Computed values

Within HSE, Al<sub>7</sub>Ni<sub>3</sub>Pt<sub>2</sub>Co<sub>2</sub> in P4/mmm (cell parameters taken from Ir<sub>2</sub>Pt<sub>2</sub>Ni<sub>3</sub>Al<sub>7</sub>) is found to have a theoretical band gap of 0.0 eV.
Within GGA-PBEsol, CaSO in Imm2 is found to have a theoretical smallest direct gap of 1.833 eV.
Within MACE-MPA-0 (machine-learned potential), Pt2RuAl4 in R3m is found to have a formation energy of -0.4 eV per atom.
Within r²SCAN, VTaNb<sub>3</sub>N<sub>5</sub> in Cm (biaxially strained by -2% in the (001) plane) (remark: doubtful: the average over energy may be far from the value at the Fermi level itself, and can even change the other way) is found to have a density of states within about 0.2 eV of the Fermi level of 0.105 states/eV per atom.
Within GGA-PBEsol, RhNiMnTa in I-4m2 is found to have a volume of 13 Å³ per atom.
Within mBEEF, rock-salt PuSb (biaxially strained by +2.25% in the (001) plane) is found to have a theoretical band gap of 0.0 eV.
Within SevenNet-l3i5 (machine-learned potential), PdCaBN in P4/nmm (biaxially strained by +3% in the (110) plane) is found to have a volume of 14 Å³ per atom.
Within LDA, n = 2 Ruddlesden–Popper Hf<sub>2</sub>Ba<sub>3</sub>S<sub>7</sub> is found to have a theoretical band gap of 0.6 eV.